Computed values

Compound  System  Method  Remark  Bond length d(C-H) [Å]  min. C-C bond distance [Å]  Longest C-C bond distance [Å]  Bond length d(C-Hf) [Å]  Vertical position with respect to the top non-H surface atom prior to adsorption [Å]
β-Si₃N₄(0001) surface with 6.0 F and 6.0 NH per nm²  C atom (in C11H13Hf; bonded to H, 2 C and Hf; one of 10 alike) of reacted HfCp2Me2 (split into C11H13FHf (with F from the slab, with no bond to the surface) and CH3 (on Si)), coverage 0.67 per nm²  r2SCAN+rVV10  other products may be lower  1.08  1.41  1.42  2.51  2.5